First-principles data

tetragonal BeZn$_{2}$Se$_{2}$Br$_{2}$ (P$\bar{4}$m2) by r2SCAN meta-GGA -> mean electron effective mass 0.41 electron masses
trigonal Y$_{6}$BaSi$_{3}$B$_{6}$O$_{24}$F$_{2}$ (P3m1) by r2SCAN, without spin-orbit coupling, over all directions -> mean electron effective mass 1.11 electron masses
orthorhombic PtGeIrAsS$_{2}$ (Pca2$_{1}$) by HSE06 with spin-orbit coupling where it matters, over all directions -> mean electron effective mass 1.07 electron masses
trigonal Zn$_{4}$As$_{8}$O$_{7}$ (P3), carriers: electrons by HSE06 with spin-orbit coupling where it matters, over all directions -> mean electron effective mass 0.35 electron masses
Hf3O3N2 (Cmcm) by r2SCAN, without spin-orbit coupling, over all directions -> mean electron effective mass 1.17 electron masses
CuGa3P2S2 (Pm), carriers: electrons by HSE06 with spin-orbit coupling where it matters, over all directions -> mean electron effective mass 0.23 electron masses
trigonal Zn$_{2}$YNaTe$_{4}$ (P$\bar{3}$m1) by HSE06 with spin-orbit coupling where it matters, over all directions -> mean electron effective mass 0.43 electron masses
trigonal InAsSe$_{3}$ (P3m1) by HSE06 with spin-orbit coupling where it matters, over all directions -> mean electron effective mass 0.21 electron masses
ZrSe2S (P21/m), carriers: electrons by HSE06 with spin-orbit coupling where it matters, over all directions -> mean electron effective mass 0.30 electron masses
HgSe (Pnma), carriers: electrons by HSE06 with spin-orbit coupling where it matters, over all directions -> mean electron effective mass 0.29 electron masses [observed: HgSe (F-43m): electron mass = 0.03 m_e (density-of-states)]
monoclinic Hf$_{2}$Pb$_{3}$O$_{9}$F$_{2}$ (C2/c) by r2SCAN+rVV10, without spin-orbit coupling, over all directions -> mean electron effective mass 0.36 electron masses
GeSiAs2 (Cm) by HSE06 with spin-orbit coupling where it matters, over all directions -> mean electron effective mass 0.37 electron masses